Calculated properties

LDA run on zirconium vanadium carbide (ZrV2C) (No. 63) finished: computed bandgap = 0.00 eV
HSE06 run on TiPtPb (F-43m), on the lattice of HfPtPb finished: computed bandgap = 1.05 eV
LDA run on β-cristobalite SiO2 (I-42d) finished: computed bandgap = 6.26 eV [measured: SiO2 (phase not stated): band gap = 9.2 eV]
r²SCAN+SOC run on UNi4Zn intermetallic (No. 216), +2.4% (001) biaxial strain finished: computed bandgap = 0.00 eV